formula & symmetry & case & functional & result \\
\hline
wurtzite BeO & P6_3mc, No. 186 & +1% biaxial strain in the (10-10) plane & PBEsol & strain energy per atom 1.893 meV per atom; mean biaxial stress (tension positive) 4.761 GPa \\
InAl5As3P3 & P3m1 & -2% biaxial strain in the (0001) plane & r2SCAN & strain energy per atom 10.18 meV per atom; mean biaxial stress (tension positive) -3.720 GPa \\
Y2In2AlN5 & R-3m, No. 166 & +1.5% shear strain between [0001] and [11-20] & PET-MAD-S 1.6 (machine-learned potential) & strain energy per atom 0.796 meV per atom; τ 1.375 GPa \\
BaSrMo2O8 & Pm, No. 6 & -1.6% biaxial strain in the (100) plane & PBEsol & strain energy per atom 1.213 meV per atom; mean biaxial stress (tension positive) -0.745 GPa \\